Simulation summary

orthorhombic CaMg4Rh (Pmma) | r²SCAN | minimum Mg–Rh interatomic distance 2.63 Å | minimum Ca–Rh interatomic distance 2.97 Å
Mg3MnPt4 (Pmma) | r²SCAN | minimum Mg–Pt interatomic distance 2.70 Å | minimum Mn–Pt interatomic distance 2.71 Å
rhombohedral Ba3MgPtO6 (R-3c) | r²SCAN | minimum Pt–O interatomic distance 2.05 Å | minimum Mg–O interatomic distance 2.18 Å | minimum Ba–O interatomic distance 2.62 Å
Ni2Se3 (R-3c) | r²SCAN | minimum Ni–Se interatomic distance 2.40 Å
orthorhombic LaRu2Al5 (Immm) | r²SCAN | minimum Ru–Al interatomic distance 2.41 Å | minimum La–Ru interatomic distance 3.25 Å
hexagonal MgFe6P4 (P-6m2) | r²SCAN | minimum Fe–P interatomic distance 2.23 Å | minimum Mg–P interatomic distance 2.67 Å
Sc2MnFe3 (P63/mmc) | r²SCAN | Fe–Fe nearest-neighbor distance 2.44 Å | minimum Mn–Fe interatomic distance 2.54 Å | minimum Sc–Fe interatomic distance 2.93 Å
orthorhombic Ba6RhPt2 (Pnnm) | r²SCAN | minimum Ba–Rh interatomic distance 3.01 Å | minimum Ba–Pt interatomic distance 3.15 Å
tetragonal RhIr3 (I4/mmm) | r²SCAN | Ir–Ir nearest-neighbor distance 2.71 Å | minimum Rh–Ir interatomic distance 2.71 Å
tetragonal Ca2Rh3ZnGe4 (P-4m2) | r²SCAN | minimum Rh–Ge interatomic distance 2.45 Å | minimum Zn–Ge interatomic distance 2.53 Å | minimum Ca–Ge interatomic distance 3.19 Å
cubic LaAgAuIn (F-43m) | r²SCAN | minimum Ag–In interatomic distance 3.11 Å | minimum Au–In interatomic distance 3.11 Å | minimum La–Ag interatomic distance 3.11 Å
trigonal Ba3CaRe2N6 (P-3m1) | r²SCAN | minimum Re–N interatomic distance 1.78 Å | minimum Ca–N interatomic distance 2.45 Å | minimum Ba–N interatomic distance 2.78 Å
cubic FeCoNiAl (F-43m) | r²SCAN | minimum Co–Al interatomic distance 2.48 Å | minimum Fe–Co interatomic distance 2.48 Å | minimum Fe–Ni interatomic distance 2.48 Å
RbKTiO3 (P21/m) | r²SCAN | minimum Ti–O interatomic distance 1.76 Å | minimum K–O interatomic distance 2.68 Å | minimum Rb–O interatomic distance 2.91 Å
monoclinic CsInP2O7 (P2_1/c) | r²SCAN | minimum P–O interatomic distance 1.50 Å | minimum In–O interatomic distance 2.12 Å | minimum Cs–O interatomic distance 3.01 Å
tetragonal BaZnGa3 (I-4m2) | r²SCAN | Ga–Ga nearest-neighbor distance 2.65 Å | minimum Zn–Ga interatomic distance 2.65 Å | minimum Ba–Ga interatomic distance 3.44 Å